{"compound": "the transition state of the gas-phase protolysis SiCl(CH3)(NH2)2 + NH3 → SiCl(NH2)3 + CH4", "system": "singlet path", "method": "ωB97X-D3(BJ)", "d(Si–C) of the breaking bond [Å]": 2.29, "Mayer bond order of the scissile silicon–carbon bond": 0.57, "d(H–N) of the breaking bond [Å]": 1.24, "Mayer bond order of the scissile hydrogen–nitrogen bond": 0.48, "forming Si–N bond length [Å]": 1.84, "BO_Mayer(Si–N) of the forming bond": 0.79}
{"compound": "intermediate in the aqueous oxidation of the Si-C bond of Si(OH)2F-CH3 (a cluster model of a low-k organosilicate) by H2O2 with F⁻", "system": "3 further explicit waters, etchant at 1 mol/L, its parts already together, multistep oxidation; at this point: adduct", "method": "B3LYP-D4/C-PCM", "Si–C_LG distance (LG: leaving group) [Å]": 1.872}
{"compound": "transition state of the gas-phase reaction CoCp2 + Si(OCH3)(OSiH3)3 → Co(CH3O)Cp + Si(OSiH3)3(cyclo[CHCHCHCHCH])", "system": "quartet path; second reactant: a molecular model of a methoxy group; surface modeled: silica", "method": "ωB97X-D3(BJ)", "remark": "another of the model's groups binds in the highest saddle, which may lie too low", "forming Si–C bond length [Å]": 2.52, "BO_Mayer(Si–C) of the forming bond": 0.33}
{"compound": "first transition state in the aqueous cleavage of the Si-C bond of SiF3-CH2Si(OH)3 (a cluster model of SiC or SiCO) by HF", "system": "3 further explicit waters, etchant at 1 mol/L, associative path; at this point: Si-F forms and H transfer", "method": "B3LYP-D4/C-PCM", "Si–C_LG distance (LG: leaving group) [Å]": 1.834, "unsigned wavenumber of the imaginary mode [cm-1]": 233, "forming Si–F bond distance [Å]": 2.325, "angle between the forming bond and the leaving-group bond [deg]": 85}